First-principles data

* Cs2AgAuCl6 [I4cm]: r²SCAN with spin-orbit coupling VBM spin splitting (r2SCAN) 0.000 meV, r2SCAN-calculated Rashba SOC parameter α of the VB edge 0.01 eV Å, conduction-band-edge spin splitting calculated with r²SCAN 0.000 meV, α_R (CBM, r2SCAN) 0.00 eV Å, r2SCAN VBM valley splitting 0.000 meV
* Cs4Pb5 intermetallic [I4, No. 79]: r²SCAN with spin-orbit coupling VBM spin splitting (r2SCAN) 342 meV, conduction-band-edge spin splitting calculated with r²SCAN 41 meV, α_R (CBM, r2SCAN) 0.50 eV Å, proportion of conduction band edge spin polarization along one axis, r2SCAN meta-GGA 80 %, r2SCAN overall share of conduction-band-edge spins along a single axis 46 %
* bismuth orthoniobate [I41/amd, No. 141]: r²SCAN with spin-orbit coupling VBM spin splitting (r2SCAN) 0.000 meV, r2SCAN-calculated Rashba SOC parameter α of the VB edge 0.00 eV Å, conduction-band-edge spin splitting calculated with r²SCAN 0.000 meV, α_R (CBM, r2SCAN) 0.00 eV Å, r2SCAN VBM valley splitting 0.000 meV
* Cs2CdI2Br2 [Ama2, No. 40]: r²SCAN with spin-orbit coupling VBM spin splitting (r2SCAN) 0.000 meV, r2SCAN-calculated Rashba SOC parameter α of the VB edge 0.02 eV Å, conduction-band-edge spin splitting calculated with r²SCAN 1 meV, α_R (CBM, r2SCAN) 0.07 eV Å, proportion of conduction band edge spin polarization along one axis, r2SCAN meta-GGA 51 %
* K2AuBi intermetallic [Cmcm, No. 63]: r²SCAN with spin-orbit coupling VBM spin splitting (r2SCAN) 0.000 meV, r2SCAN-calculated Rashba SOC parameter α of the VB edge 0.00 eV Å, conduction-band-edge spin splitting calculated with r²SCAN 0.000 meV, α_R (CBM, r2SCAN) 0.00 eV Å, r2SCAN VBM valley splitting 0.000 meV
* Bi2TeSe2 [P3m1, No. 156]: r²SCAN with spin-orbit coupling VBM spin splitting (r2SCAN) 95 meV, r2SCAN-calculated Rashba SOC parameter α of the VB edge 1.97 eV Å, fraction of the valence-band-edge spin texture along a single axis (r2SCAN) 50 %, conduction-band-edge spin splitting calculated with r²SCAN 153 meV, α_R (CBM, r2SCAN) 3.11 eV Å
* tetragonal thallium monosulfide [I4/mcm, No. 140]: r²SCAN with spin-orbit coupling VBM spin splitting (r2SCAN) 0.000 meV, r2SCAN-calculated Rashba SOC parameter α of the VB edge 0.00 eV Å, conduction-band-edge spin splitting calculated with r²SCAN 0.000 meV, α_R (CBM, r2SCAN) 0.00 eV Å, r2SCAN VBM valley splitting 0.000 meV
* Cs2HgPb intermetallic [Cmcm, No. 63]: r²SCAN with spin-orbit coupling VBM spin splitting (r2SCAN) 0.000 meV, r2SCAN-calculated Rashba SOC parameter α of the VB edge 0.00 eV Å, conduction-band-edge spin splitting calculated with r²SCAN 0.000 meV, α_R (CBM, r2SCAN) 0.00 eV Å, r2SCAN VBM valley splitting 0.000 meV
* potassium platinum thallium hydride (KPtTlH6) [F-43m, No. 216]: r²SCAN with spin-orbit coupling VBM spin splitting (r2SCAN) 234 meV, conduction-band-edge spin splitting calculated with r²SCAN 8 meV, α_R (CBM, r2SCAN) 0.24 eV Å, proportion of conduction band edge spin polarization along one axis, r2SCAN meta-GGA 50 %, r2SCAN overall share of conduction-band-edge spins along a single axis 33 %
* Lu2HfO4S [Cmc21, No. 36]: r²SCAN with spin-orbit coupling VBM spin splitting (r2SCAN) 2 meV, r2SCAN-calculated Rashba SOC parameter α of the VB edge 0.09 eV Å, fraction of the valence-band-edge spin texture along a single axis (r2SCAN) 94 %, r2SCAN overall share of valence-band-edge spins along a single axis 93 %, conduction-band-edge spin splitting calculated with r²SCAN 0.000 meV
* Y2CuTe3Cl [P3m1, No. 156]: r²SCAN with spin-orbit coupling VBM spin splitting (r2SCAN) 0.000 meV, r2SCAN-calculated Rashba SOC parameter α of the VB edge 0.00 eV Å, conduction-band-edge spin splitting calculated with r²SCAN 0.000 meV, α_R (CBM, r2SCAN) 0.13 eV Å, proportion of conduction band edge spin polarization along one axis, r2SCAN meta-GGA 99 %
* Ra5SnSbI3 [Cm, No. 8]: r²SCAN with spin-orbit coupling VBM spin splitting (r2SCAN) 1 meV, conduction-band-edge spin splitting calculated with r²SCAN 0.000 meV, α_R (CBM, r2SCAN) 0.02 eV Å, r2SCAN VBM valley splitting 0.000 meV
* rubidium sodium arsenide (RbNa5As2) [P-3m1, No. 164]: r²SCAN with spin-orbit coupling VBM spin splitting (r2SCAN) 0.000 meV, r2SCAN-calculated Rashba SOC parameter α of the VB edge 0.00 eV Å, conduction-band-edge spin splitting calculated with r²SCAN 0.000 meV, α_R (CBM, r2SCAN) 0.00 eV Å, r2SCAN VBM valley splitting 0.000 meV
* potassium tungsten molybdenum telluride (K2W3Mo3Te6) [P-6, No. 174]: r²SCAN with spin-orbit coupling VBM spin splitting (r2SCAN) 9 meV, conduction-band-edge spin splitting calculated with r²SCAN 37 meV, r2SCAN VBM valley splitting 9 meV
* bismuth selenide iodide [Pnma, No. 62]: r²SCAN with spin-orbit coupling VBM spin splitting (r2SCAN) 0.000 meV, r2SCAN-calculated Rashba SOC parameter α of the VB edge 0.00 eV Å, conduction-band-edge spin splitting calculated with r²SCAN 0.000 meV, α_R (CBM, r2SCAN) 0.00 eV Å, r2SCAN VBM valley splitting 0.000 meV
* BiReO4(TeO3) [P21, No. 4]: r²SCAN with spin-orbit coupling VBM spin splitting (r2SCAN) 3 meV, r2SCAN-calculated Rashba SOC parameter α of the VB edge 0.05 eV Å, fraction of the valence-band-edge spin texture along a single axis (r2SCAN) 64 %, r2SCAN overall share of valence-band-edge spins along a single axis 64 %, conduction-band-edge spin splitting calculated with r²SCAN 66 meV